Computed values

An ultrathin sheet of NbSSe was studied in r²SCAN, where its electronic DOS in a window of about ±0.2 eV centered on the Fermi energy equals 0.880 states/eV per atom.